Simulation summary

| compound | case | theory | remark | ionization energy (adiabatic) [eV] |
|---|---|---|---|---|
| gaseous MnCl(CO)5 | name: pentacarbonylchloromanganese | PBE0-D3(BJ)//ωB97X-D3(BJ) | not checked against measurements; the double hybrid and the other functionals disagree; a ground state's spin is unsure | 8.52 |